SrMgAlNbO6 in F-43m, #216
functional: HSE06
remark: doubtful: the cell and its end members may not have kept one structure
energy of mixing ΔE_mix (reference states: Sr2AlNbO6 and Mg2AlNbO6, both in space group Fm-3m): 11.65 meV per atom